DFT results

| formula | symmetry | experiment | functional | result |
|---|---|---|---|---|
| Cu7V6O19 | P-1 | - | Boltzmann equation in r²SCAN+U | κ_C/(κ_P + κ_C) at room temperature (r2SCAN+U phonon BTE) 23.53 %; mean relative phonon linewidth at room temperature (r2SCAN+U) 5.5 % |
| TlCrP2O7 | No. 14 | - | Boltzmann equation in r²SCAN+U | κ_C/(κ_P + κ_C) at room temperature (r2SCAN+U phonon BTE) 31.14 %; mean fractional linewidth ⟨Γ/ω⟩ at room temperature from the r2SCAN+U phonon Boltzmann equation 2.75 % |
| CaCu3Fe2Sb2O12 | No. 201 | - | Boltzmann equation in r²SCAN+U | κ_C/(κ_P + κ_C) at room temperature (r2SCAN+U phonon BTE) 8.62 %; mean fractional linewidth ⟨Γ/ω⟩ at room temperature from the r2SCAN+U phonon Boltzmann equation 1.66 % |
| β-Al2TiO5 | No. 63 | thermal conductivity = 2 W/(m K) (tialite, ceramic, sintered at 1500 C, density only 2.9-3.0 g/cm3) | Boltzmann equation in r²SCAN+U | κ_C/(κ_P + κ_C) at room temperature (r2SCAN+U phonon BTE) 6.74 %; κ_lat anisotropy ratio (max/min) at room temperature from BTE calculations using r2SCAN with a Hubbard U correction 1.12; lattice thermal conductivity along the least conductive direction at room temperature (BTE, r2SCAN+U) 11.61 W m-1 K-1; mean fractional linewidth ⟨Γ/ω⟩ at room temperature from the r2SCAN+U phonon Boltzmann equation 2.44 %; isotropically averaged lattice contribution to the thermal conductivity at room temperature (DFT+U, r2SCAN functional) 12.4 W m-1 K-1 |
| MoO(PO4) | No. 85 | - | Boltzmann equation in r²SCAN+U+rVV10 | κ_C/(κ_P + κ_C) at room temperature (r2SCAN+U phonon BTE) 2.00 %; mean fractional linewidth ⟨Γ/ω⟩ at room temperature from the r2SCAN+U phonon Boltzmann equation 1.00 % |
| AgCuF4 | P21/c | - | Boltzmann equation in r²SCAN+U | κ_C/(κ_P + κ_C) at room temperature (r2SCAN+U phonon BTE) 18.58 %; mean fractional linewidth ⟨Γ/ω⟩ at room temperature from the r2SCAN+U phonon Boltzmann equation 4.79 % |
| Hf2MoO6 | No. 2 | - | Boltzmann equation in r²SCAN+U | κ_C/(κ_P + κ_C) at room temperature (r2SCAN+U phonon BTE) 1.69 %; mean fractional linewidth ⟨Γ/ω⟩ at room temperature from the r2SCAN+U phonon Boltzmann equation 1.27 % |
| NbV3O8 | No. 8 | - | Boltzmann equation in r²SCAN+U | κ_C/(κ_P + κ_C) at room temperature (r2SCAN+U phonon BTE) 6.27 %; mean fractional linewidth ⟨Γ/ω⟩ at room temperature from the r2SCAN+U phonon Boltzmann equation 2.12 % |